Simulation summary

Task: estimate the GGA-PBEsol result for a boron dopant on a carbon site (BC) in CGeSi$_{2}$ in R3m (1 in 7) (remark: doubtful).
Answer: ΔE$_{sub}$ -1.3 eV